hybrid DFT (HSE06) run on near-interfacial V_Ge center in a SiO2-on-Ge(001) stack, site with 4 bonded Ge neighbours, 4.9 Å into Ge from interface 1 (remark: one site in one model; this method missed its lab check) finished: isotropic 73Ge hyperfine splitting constant of the atom bearing the most spin density, in the -3 charge state = -178.5 MHz
r²SCAN molecular dynamics run on bare wurtzite ZnO(10-10), recoil ejection of Zn from the surface, kick along the outward normal to the Zn atom, which has 4 Zn-O bonds to the surface and lies 0.84 Å below the highest atom, 1.34 nm² cell at 0 K, one trajectory after a recoil of 14.72 eV finished: potential energy gained by the system at time 67.01 fs = 8.35 eV, potential energy gained by the system at time 79.61 fs = 8.87 eV, potential energy gained by the system at time 97.02 fs = 10.37 eV, potential energy gained by the system at time 118.01 fs = 10.13 eV, potential energy gained by the system at time 140.33 fs = 10.35 eV, potential energy gained by the system at time 161.32 fs = 11.29 eV
PBEsol on HSE06 geometries run on cubic diamond (C), substitutional beryllium atom adjacent to a substitutional aluminum atom, 0 charge state, S = 1/2, symmetry close to Cs finished: sum of Al atomic spin populations = 0.05 electrons, sum of Be atomic spin populations = 0.01 electrons, sum of C atomic spin populations = 0.94 electrons
HSE06 ΔSCF on r²SCAN+rVV10 geometries run on α-cristobalite SiO2(101) with 2.4 OSiMe3 and 2.4 OH per nm², N atom (in a molecule with no bond to the surface; bonded to 2 C) of intact adsorbed 1,2,4-triazole, coverage 0.61 per nm² (remark: its lab check passed, but had no case like this; one of several forms of this termination) finished: BE(N 1s) relative to E_vac of the surface prior to adsorption (single-line experimental calibration) = 404.08 eV
harmonic transition-state theory on r²SCAN+rVV10//rev-vdW-DF2 run on reaction Al(iPr-amd)I* → Al(iPr-amd)* + I* on Al/Cu-terminated θ-CuAl2(101), iPr-amd: N,N'-diisopropylacetamidinate (remark: the same calculation in rev-vdW-DF2 missed its lab check on barriers) finished: log10 k_fwd (s⁻¹) at 200 °C = 12.6, log10 k_fwd (s⁻¹) at 300 °C = 12.9, log10 k_fwd (s⁻¹) at 400 °C = 13.1, log10 of the reverse rate constant in s⁻¹ at 300 °C, per site at unit coverages = 13.1
HSE06 on r²SCAN geometries run on amorphous InGaZnO4 (cooled at 270 K/ps), Ga atom (bonded to 4 O; 3.51 Å from the defect) at an O vacancy with one H 2.3 Å away (charge -1; as H on metal; the missing O was bonded to 2 In and 2 Zn; the metals nearest to the vacant site are Zn at 1.6 Å, In at 1.8 Å, Zn at 1.9 Å, In at 2.3 Å and Ga at 3.4 Å) (remark: such values missed their lab check; a learned potential made the glass; it may ionize in a larger cell; metals trap two of the electrons, and in HSE06 such forms are almost never as stable as charge +1; the sign means little, as η is near 1) finished: ⁷¹Ga quadrupole coupling constant (C_Q) = -8.1 MHz
DFT (r2SCAN) run on wurtzite GaN, nitrogen vacancy adjacent to a scandium substitutional on gallium, defect charge of +1 (remark: such values missed their lab check) finished: initial-state N 1s BE shift vs. pristine bulk (one atom, 2.5 Å from defect center) = 0.09 eV, N 1s binding-energy shift from the defect-free crystal in the initial-state approximation (average of 2 atoms 2.6 Å from the defect center) = 0.03 eV, initial-state N 1s BE shift vs. pristine bulk (one atom, 2.9 Å from defect center) = 0.76 eV, N 1s binding-energy shift from the defect-free crystal in the initial-state approximation (average of 4 atoms 3.3 Å from the defect center) = 0.56 eV, N 1s binding-energy shift from the defect-free crystal in the initial-state approximation (average of 2 atoms 3.7 Å from the defect center) = 0.52 eV
LDA on r²SCAN+rVV10 geometries run on a free-standing (111) film of 5 cation layers cut from polar orthorhombic (Pca21) ZrO2, polar axis c, with 1 HF taken up on each face per 46 Å² cell (remark: not checked against measurements; it may have no barrier to the lower form; sensitive to the arrangement of H; only metastable) finished: vacuum-level shift on going from the negatively to the positively polarised face = -1.18 eV
r²SCAN+rVV10 run on bulk solid SnF4 in I4/mmm, etch reaction SnF4(s) + 4 Htfac(g) → Sn(tfac)4(g) + 4 HF(g) (tfac = trifluoroacetylacetonate) finished: overall reaction energy, normalized per atom removed = 1.99 eV
rev-vdW-DF2 run on outward H migration at the Ni-terminated (100) surface of Ni2Si in its δ phase, axes b < a < c, weakest-bound atom of a 9.6 H atoms/nm² adlayer (5 per cell), rest left on the surface, from its most stable site within 2.15 Å below the surface to its most stable surface site (remark: not checked against measurements) finished: overall classical barrier height (ZPE excluded) = 0.38 eV, barrier zero-point correction ΔZPE = 0.02 eV, prefactor of the rate constant at 300 °C = 7.6e+12 s⁻¹
r²SCAN+rVV10//rev-vdW-DF2 run on reaction Co(acac)3* → Co(CH3C(O)CHC(CH2)O)(acac)2* + H* on Si-terminated CoSi2(111) precovered with 2.0 N(CH3)2 per nm², 1.49 nm² cell, acac: acetylacetonate (remark: the same calculation in rev-vdW-DF2 missed its lab check on clean surfaces' barriers) finished: forward activation barrier from the adsorbed reactant = 1.35 eV, transition-state energy referenced to the vapour-phase reactant = 0.31 eV
HSE06 ΔSCF on r²SCAN+rVV10 geometries run on surface-hydroxylated m-HfO2(001) (7.6 OH_br/nm²), surface O atom (bonded to 2 Hf, and to Ta of the adsorbate; 0.6 Å below the adsorbate-free surface's top heavy atom; one of 2 alike) beside the adsorbed product of the step O-H* + Ta(NtBu)(NEt2)3 → O-Ta(NtBu)(NEt2)2* + HNEt2, surface coverage 0.95 nm⁻² (remark: its lab check passed, but had no case like this; the product may have lower forms) finished: BE(O 1s) relative to E_vac of the surface prior to adsorption (single-line experimental calibration) = 534.88 eV, O 1s core-level shift with respect to the substrate line = -0.43 eV
DFT (PBEsol) run on Rh in Fm-3m, randomly placed Nb atoms on Rh sites, 2.9 per 100 lattice sites finished: typical spacing from one niobium atom to the closest other niobium atom = 4.18 angstrom, typical nearest-neighbor distance from Nb to Rh = 2.65 angstrom, typical spacing from one rhodium atom to the closest other rhodium atom = 2.66 angstrom
LAK on r²SCAN geometries run on amorphous In-Ga-Zn-O (In:Ga:Zn = 1:4:1), In atom (bonded to 6 O; 3.91 Å from the defect) at an O vacancy holding two H (charge 0; as two H on metals; the missing O was bonded to 2 Ga and 1 Zn; nearest metals Ga at 1.8 Å, Ga at 2.4 Å, Zn at 2.6 Å, Ga at 3.0 Å and Ga at 3.6 Å) (remark: such values missed their lab check, which had only other elements; a learned potential made the glass; includes a lasting rearrangement of the glass) finished: ¹¹⁵In quadrupolar coupling constant C_Q = 218 MHz
LC-ωPBE-D3(BJ)/SMD//B3LYP-D4 run on aqueous cleavage of the Si-O bond of Si(CH3)(OH)2-OSiH3 (a cluster model of a low-k organosilicate) by H2O2 (keeping its O-O bond), 3 additional explicit water molecules, 1 M etchant, associative mechanism (remark: this method missed its lab check; the change with temperature is unreliable) finished: log10(k_Eyring/s⁻¹) per bond at 80 °C with 1 mol/L etchant = -4.3
ωB97X-D3(BJ) run on the reactant complex of the gas-phase protolysis TaCl5 + CH3SH → Ta(CH3S)Cl4 + HCl, singlet finished: ΔS(298 K, 1 bar) relative to separated reactants = -155.3 J/(mol K), sum of Hirshfeld charges on the atoms of the first reactant = -0.26 e
LAK on r²SCAN geometries run on amorphous Ga-Zn oxide (Ga:Zn = 1:1), O atom (bonded to 2 Ga and 2 Zn at 1.85 to 2.15 Å) (the higher in coupling of 2 such), defect-free, quenched sample 3 (remark: such values missed their lab check; a learned potential made the glass) finished: ¹⁷O quadrupole coupling C_Q (eQV_zz/h) = 2.15 MHz
LC-ωPBE-D3(BJ)/SMD//B3LYP-D4 run on HO2⁻ cleavage of the Si–N bond in Si(NH2)F2–NHSiH3 (Si3N4 cluster model) in aqueous solution, without O–O bond scission, plus 3 explicit H2O, etchant conc. 1 M, proceeding associatively on a path other than the lowest found (remark: this method missed its lab check; ωB97M-V's Si-N barriers are far below those from measured etch rates) finished: effective activation Gibbs energy at 25 °C (maximum rise above the lowest preceding minimum, reactants included) = 44.6 kJ/mol
transition-state theory with Eckart tunneling on PBE0-D3(BJ)//ωB97X-D3(BJ) run on protonolysis reaction RuCl2(CO)3(g) + HI(g) → RuClI(CO)3(g) + HCl(g) (remark: the same calculation in ωB97M-V missed its lab check on rates; in ωB97M-V at 300 °C it's limited by collisions, so only an upper bound; overstated, as the saddle lies below the reactants) finished: base-10 logarithm of the limiting high-pressure rate constant k∞ in cm³ molecule⁻¹ s⁻¹ at 100 °C = -9.6, base-10 logarithm of the limiting high-pressure rate constant k∞ in cm³ molecule⁻¹ s⁻¹ at 200 °C = -9.6, base-10 logarithm of the limiting high-pressure rate constant k∞ in cm³ molecule⁻¹ s⁻¹ at 300 °C = -9.5, base-10 logarithm of the limiting high-pressure rate constant k∞ in cm³ molecule⁻¹ s⁻¹ at 400 °C = -9.5
hybrid DFT (HSE06) run on 4H-SiC, beryllium substitutional on silicon adjacent to an aluminum substitutional on silicon, most stable configuration of each charge state (remark: the spin is unsure; the pair may not be bound; its two charges lie on unlike sites or axes; not checked against measurements) finished: (2-/-) double acceptor level above the valence band = 0.94 eV, ∂(ε(-1/-2) − E_VBM)/∂P = 3 meV/GPa, pressure dependence of the (-1/-2) level depth below EC, d(EC − ET)/dP = 0 meV/GPa
DFT (r2SCAN) run on amorphous In-Ga-Zn oxide (In:Ga:Zn = 2:3:1), Ga atom (neighbours O at 1.84, 1.87, 1.88 and 1.90 Å; nearest metal Ga at 2.96 Å), defect-free, quenched sample 4 (remark: not checked against measurements; a learned potential made the glass) finished: initial-state Ga 1s binding energy relative to the average for gallium in the defect-free film = 0.39 eV
PBE0-D3(BJ)//ωB97X-D3(BJ) run on gaseous BCl(PH3), name: chloro(phosphine)boron (remark: not checked against measurements; a ground state's spin is unsure; the neutral has a lower form; this method's vertical and adiabatic electronic energies are in an impossible order, so at least one is poor) finished: AEA (anion rearranges) = 3.36 eV
HSE06+D3(BJ) run on interstitial O near the interface of amorphous Al2O3 on monolayer MoS2, 5.5 Å into the amorphous Al2O3 from interface 1, bonded to 2 Al + 1 O at charge +1, bonded to 3 Al at charge -2 (remark: one site in one model; a metastable level; not converged with the cell's size; its depth differs with its charge; this method missed its lab check; includes rebonding) finished: mass-weighted displacement ΔQ between charge states -1 and -2 = 9.8 amu^½ Å
r²SCAN+rVV10 run on hydroxylated α-Al2O3(0001), with 15.3 bridging OH per nm², reaction O-AlBr2* + H2O → O-AlBr(OH)* + HBr (co-reactant's ligand exchange; following O-H* + AlBr3 → O-AlBr2* + HBr; the grafted Al is bonded to one O and two OH of the surface), 1.37 nm² cell (remark: not checked against measurements) finished: pre-reaction adsorption energy, negative when bound = -0.84 eV